Computed values

Compound	Symmetry	Method	Mean atomic volume [A^3/atom]
Mg₆Si₂NF	Fm3̄m	TPSS	15.8
TcCuF₆	R3̄	PET-MAD-S 1.6 (machine-learned potential)	12.1